## KNaTa2S6 (space group Cm, no. 8)
DFT (PBEsol) results
cell volume per atom: 22.2 Å³ per atom

## ZrSeHI (space group R3m)
r2SCAN+D3(BJ) results
cell volume per atom: 20.8 Å³ per atom

## Sn2GeTeSe3 (space group Cm, no. 8)
HISS+SOC results
remark: doubtful: it relaxed to a cell whose proportions differ from the given one's by over 8%
cell volume per atom: 28.2 Å³ per atom

## FeRhCoGa (space group F-43m, no. 216)
SevenNet-0 (machine-learned potential) results
cell volume per atom: 12.9 Å³ per atom